Simulation summary

r2SCAN meta-GGA gives B trapped at a vacancy of P in MoP (space group P6̄m2, hexagonal) (B coordinated by 6 Mo) a ħω_min of the three B normal modes (frozen host) of 55 meV, a B vibrational energy ħω (middle of three modes, frozen host lattice) of 55 meV and a highest of the three localised-mode energies of boron (frozen host) of 55 meV.
r2SCAN meta-GGA gives interstitial B in Nb (space group Im-3m) (most stable site, B next to 6 Nb) a ħω_min of the three B normal modes (frozen host) of 64 meV, a B vibrational energy ħω (middle of three modes, frozen host lattice) of 64 meV and a highest of the three localised-mode energies of boron (frozen host) of 92 meV.